At the PBEsol level, the (100) C2Hf4N3Zr surface (C2/m, No. 12) (thickness t = 4.7 Å) shows a surface energy of 3.24 J/m2.
At the r2SCAN+D4 level, Ba3LaO4 (I4/mmm) shows a volume of 19.9 Å³/atom.
At the HISS+SOC level, Ga4AlAsSb4 (Imm2) shows a calculated widest gap near the Fermi level of 0.998 eV and a calculated gap between filled and empty levels of 0.998 eV.
At the r²SCAN level, a neutral Si-on-Sn antisite in SnSi5CGe5 (Pmm2) (48-atom cell, from the pure elements) shows a formation energy of -0.54 eV.
At the PBEsol+DMFT level, As_Ge (5-fold site) in CoGe3Ni4Y2 (P-4m2, No. 115) (1/9 substitution) shows a largest lasting moment of a d shell in the paramagnet of 1.379 μB and a largest instantaneous moment of a d shell of 1.769 μB.
At the WC level, CuHfPd (I4mm, No. 107) shows a calculated band gap of 0.00 eV.
According to rSCAN, AgAuS8V4 (Cm, No. 8) has a density of states within about 0.4 eV of the Fermi level of 0.570 states/eV per atom.
According to rVV10, Ru_Ta in PdS6Ta2 (C2/m, No. 12) (1/6 substitution) has a substitution energy of 3.13 eV.
According to r²SCAN, YScAgHg3 (P1) has a calculated band gap of 0.00 eV.
At the revTPSS level, WMoP2Sb2 (Cm) (remark: doubtful: it includes the strain energy of another functional's geometry) shows a formation energy of -0.20 eV/atom.
At the PBEsol level, a slab model of the (010) surface of Ag2Cl3Rb (~8 Å thick, indexed on the ordered crystal's axes, outermost Ag replaced by Na) shows a mean distance to the nearest neighbour of 2.711 Å, a height between the outermost atoms of 5.809 Å and a distance from a replaced site to the nearest atom of the rest of the film of 2.598 Å.
At the r2SCAN+SOC level, BaIn9Rh2 (P6/mmm, No. 191) shows a density of states within about 0.4 eV of the Fermi level of 0.256 states/eV per atom.
At the GW (G0W0@r2SCAN) level, Ga3AlP2Sb2 (Pm) shows a calculated widest gap near the Fermi level of 0.524 eV and a calculated gap between filled and empty levels of 0.524 eV.
At the PBEsol level, Ag2CdSSe3Si (Cm, No. 8) shows an electron effective mass of 0.09 m_e.
At the r²SCAN level, Rh_Si in hexagonal MoSi2 (1/18 substitution) shows a substitution energy of 0.99 eV.
At the r2SCAN+SOC level, Ga2HfZr2 (P4/mbm, No. 127) shows a density of states within about 0.4 eV of the Fermi level of 0.968 states/eV per atom.